DFT results

According to DFT-r2SCAN, BaGaSbO (space group R3m) has an average effective mass of the heavier carrier of 0.43 m0.
At the r²SCAN+rVV10 level, monoclinic Li2ZrO3 (space group C2/c) shows an average effective mass of the heavier carrier of 2.30 m0 and an electron–hole mass asymmetry (larger mean mass divided by smaller) of 2.96.
According to r²SCAN+rVV10, chalcopyrite ZnGeAs<sub>2</sub> has an average effective mass of the heavier carrier of 0.30 m0.
At the DFT-r2SCAN level, Li<sub>3</sub>As (space group No. 194) shows an average effective mass of the heavier carrier of 0.94 m0.